formula & space group & case & functional & remark & result \\
\hline
the reaction CH3CO* → CH3C* + O* on Ir(100) & - & - & r2SCAN+rVV10//rev-vdW-DF2 & the same calculation in rev-vdW-DF2 missed its lab check & E$_{TS}$ − E$_{IS}$, with the adsorbed reactant as initial state 0.60 eV \\
N(CH$_{3}$)$_{3}$ adsorbed on Al/Cu-terminated η2-CuAl(001) (axes b < c < a) & - & - & rev-vdW-DF2 & this method missed its lab check on binding energies & harmonic free energy of adsorption at 10 Pa and 200 °C 0.06 eV; harmonic free energy of adsorption at 10 Pa and 300 °C 0.31 eV; harmonic free energy of adsorption at 10 Pa and 400 °C 0.56 eV \\
InGaZnO$_{4}$ & P2/m, #10 & zinc-magnesium pair (Zn$_{\mathrm{Ga}}$–Mg$_{\mathrm{Zn}}$), with its cations ordered, net spin 1 μB at charge 0 and 0 μB at charge -1 & HSE06 & from an extrapolated curve; such barriers missed their lab check, and real ones can be far lower & Marcus activation energy for electron capture by the defect in charge state 0 0.63 eV; height of the crossing point above the initial-state minimum in the configuration coordinate diagram, hole capture at q = -1 0.00 eV; hole capture barrier from Marcus theory (initial charge state -1) 0.02 eV \\
Sb-doped In$_{2}$O$_{3}$ (Ia-3, 4.8×10²⁰ cm⁻³, 1.56% of In sites substituted) & - & periodic array of neutral dopants, site beside 6 O, at the undoped r2SCAN lattice, no spin-orbit coupling & LAK on r2SCAN geometries & not checked against measurements & electron Fermi energy (E$_{F}$ − E$_{c}$) with the donors replaced by host atoms and their electrons compensated by jellium 1.174 eV \\
short-circuited TiN(111)/Hf$_{0.5}$Zr$_{0.5}$O$_{2}$(001)/TiN(111) capacitor with a polar Pca2_1 film and Ti-terminated electrodes & - & 8 cation planes thick, ordered alloy, rock-salt TiN strained to fit the film, abrupt single-domain model, polarization counted from cubic fluorite, with Y in place of all the outermost cations and 1/2 O removed for each outermost cation at its top interface, polarized away from the top interface & r2SCAN+rVV10 & not checked against measurements; the film became distorted at an interface; the reference film became distorted at an interface & n-type Schottky barrier shift at the top interface with respect to the stoichiometric case 0.91 eV \\
amorphous indium gallium zinc oxide with an atomic ratio of In:Ga:Zn = 2:1:3 & - & In atom (neighbours O at 2.13, 2.16, 2.18, 2.23 and 2.26 Å; H at 1.96 Å; nearest metal Zn at 3.08 Å; 1.96 Å from the defect) at an O vacancy holding two H (charge 0; as two H on metals; the missing O was bonded to 3 In and 1 Zn; nearest metals In at 2.0 Å, In at 2.1 Å, Zn at 2.5 Å, In at 2.6 Å and Zn at 3.2 Å) & r2SCAN & such values missed their lab check, which had only other elements; a learned potential made the glass & ¹¹⁵In nuclear quadrupole coupling constant (C_Q) 115 MHz; EFG asymmetry parameter η 0.79 \\
amorphous indium gallium zinc oxide with an atomic ratio of In:Ga:Zn = 2:3:1 & - & Ga atom (with a share of the trapped electrons; neighbours O at 1.87, 1.90 and 1.94 Å; nearest metal Ga at 2.44 Å; 1.76 Å from the defect) at an O vacancy (charge 0; the missing O was bonded to 1 In and 2 Ga; nearest metals Ga at 1.7 Å, Ga at 1.8 Å, In at 2.6 Å, In at 3.2 Å and Zn at 3.5 Å) & HSE06 ΔSCF on r2SCAN geometries & not checked against measurements; a learned potential made the glass & Ga 2p BE shift vs. mean Ga BE of the defect-free film -0.46 eV \\
reaction MoCp(CO)2(NO)* → MoCp(CO)2* + NO* on Mo(321) precovered with 10.8 O per nm² & - & 1.67 nm² cell & RPBE//rev-vdW-DF2 & - & E$_{TS}$ − E$_{IS}$, with the adsorbed reactant as initial state 0.80 eV; E$_{TS}$ relative to the gas-phase reactant 0.81 eV \\
amorphous In-Ga-Zn oxide (In:Ga:Zn = 2:1:1) & - & In atom (neighbours O at 2.05, 2.16, 2.22 and 2.44 Å; nearest metal In at 3.11 Å; 1.83 Å from the defect) with the most spin in its sphere at an O vacancy with one H 2.4 Å away (charge 0; as H on metal; the missing O was bonded to 1 In and 2 Ga; the metals nearest to the vacant site are In at 1.8 Å, In at 2.4 Å, Ga at 2.6 Å, Zn at 3.0 Å and Ga at 3.5 Å) & HSE06 on r2SCAN geometries & a learned potential made the glass; this form is never the stable one in HSE06 & s-like net spin within the atom's PAW radius 0.201 electrons; n$_{p}$↑ − n$_{p}$↓ within the atomic PAW sphere 0.097 electrons; atomic d spin population ρ$_{d}$ within the PAW radius 0.002 electrons \\
HCHO adsorbed on the Al/Cu-terminated (101) surface of θ-CuAl$_{2}$ & - & - & detailed balance with unit sticking on RPBE//rev-vdW-DF2 & the same calculation in rev-vdW-DF2 missed its lab check on binding energies & base-10 logarithm of the desorption rate constant in s⁻¹ at 200 °C 8.5; base-10 logarithm of the desorption rate constant in s⁻¹ at 300 °C 10.0; base-10 logarithm of the desorption rate constant in s⁻¹ at 400 °C 11.0 \\
low quartz (SiO$_{2}$) & - & germanium-gallium pair (Ge$_{\mathrm{Si}}$–Ga$_{\mathrm{Si}}$), charge +1, spin 1, about C1 symmetry, nucleus: Si with 4 O at 1.58 to 1.70 Å, 3.57 Å from the atom with the most spin & HSE06 & the isotropic part lacks core polarization & isotropic HFCC of ²⁹Si 15.4 MHz; ²⁹Si dipolar hyperfine coupling T (A∥ = a$_{iso}$ + 2T) 0.41 MHz \\
ZnO & P6$_{3}$mc, #186 & Sn substituting for Zn at an undissociated basal screw dislocation, Burgers vector 1/3⟨11-20⟩, line along ⟨11-20⟩, core structure: shuffle set, in the middle of a six-membered ring, one defect per 12.9 Å of line & r2SCAN & - & shortest bond length of Sn at the dislocation core in the +2 charge state 2.01 Å; Löwdin Q(Sn), core site, charge state +2 1.56 e; core-centre distance of the minimum-energy site, charge +2 4.0 Å; percentage excess in Voronoi volume, in the pristine core, at its preferred site in charge state +2 -0.1 % \\